First-principles data

compound & symmetry & system & theory & lowest ω$_{opt}$(Γ) (< 0 if imaginary) [cm⁻¹] \\
\hline
In$_2$Al$_2$PAs$_3$ & No. 115 & - & HSE12 & 62.37 \\
Sc6Sn2SiTe3 & C2/m & at 1 GPa & PET-OMAD-S (machine-learned potential) & 63.29 \\
InGa$_4$BP$_6$ & No. 156 & - & PET-MAD-S 1.6+D3(BJ) (machine-learned potential) & 44.63 \\
Sn$_2$Ge$_7$Si$_3$ & No. 156 & under +4.5% shear between [1-100] and [11-20] & SG4 & 32.31 \\